[r²SCAN] C₃HfTa₂ (10-10) (space group P-3m1), t_film = 11.1 Å (remark: doubtful: it includes the strain energy of another functional's geometry): E_surf = 3.81 J m-2
[MACE-MPA-0 (machine-learned potential)] CaEu (11-20) (space group P-6m2), t_film = 7.8 Å: E_surf = 0.43 J m-2
[CHGNet 0.3.0 (machine-learned potential)] ordered Hf₀.₅Ti₀.₅O₂ (010) (space group Pc), t_film = 15.0 Å: E_surf = 1.08 J m-2
[r²SCAN] TiNbN2 (space group P-6m2), (11-20) surface, 4.4 Å film (remark: doubtful: it includes the strain energy of another functional's geometry): E_surf = 2.87 J m-2